With TASK, we obtain for a neutral H vacancy defect (site 3 of 3) in monoclinic LiH3NI (P2_1, No. 4) (24-atom cell) a net spin moment of the cell of 1 μB.
With HSE06+D3(BJ), we obtain for Ge substituting for Ga in Pt3GaO8 (R-3m) (1 in 4) a density of states within about 0.4 eV of the Fermi level of 0.384 states/eV per atom.
Calculations on SrReF6 (Fm-3m) with SevenNet-0+D3(BJ) (machine-learned potential) yield a shear modulus (Hill average) of 18.65 GPa, a Young's modulus (Hill average) of 50.88 GPa, an elastic constant C11 of 144.9 GPa, an elastic constant C12 of 20.89 GPa, an elastic constant C44 of 5.76 GPa and a Poisson's ratio (Hill average) of 0.364.
With r2SCAN meta-GGA, we obtain for the (110) surface plane of tetragonal Fe5WSi4 (P4/mmm, No. 123) (3.8 Å film) (remark: doubtful: it includes the strain energy of another functional's geometry) a surface energy of 2.1 J/m².
With r2SCAN meta-GGA, we obtain for tetragonal Ca2PtPd3Si4 (P-4m2, No. 115) a lattice constant a of 4.150 Å and a lattice constant c of 10.10 Å.
Calculations on Mn substituting for V in paramontroseite VO2 (Pnma) (1 in 8) with WC yield a density of states within about 0.4 eV of the Fermi level of 0.477 states/eV per atom, a spin polarisation near the Fermi level of 79.77 %, a net spin moment of the cell of 10 μB and a largest spin moment on one atom of 3.096 μB.
Calculations on neutral In on the Hf site in tetragonal HfRu2In (P4/mmm, No. 123) (32-atom cell, from the pure elements) with PET-MAD-S 1.6 (machine-learned potential) yield a formation energy of 2.0 eV.
With HSE06 hybrid DFT, we obtain for Ga2Al5Sb7 (I-4m2) a calculated widest gap near the Fermi level of 1.403 eV and a calculated gap between filled and empty levels of 1.403 eV.